Computed values

Compound	Case	Functional	Q_Bader(Si), mean [e]	Q_Bader(Hf), mean [e]	Q_Bader(Ce), mean [e]	Q_Bader(O), mean [e]
Si,Ce-codoped polar orthorhombic HfO2 (Pca2₁) with 3.12% Si and 3.12% Ce on the cation sites	no applied stress, one SQS realization with cell contents Hf30SiCeO64	r2SCAN+rVV10	3.28	2.73	2.41	-1.37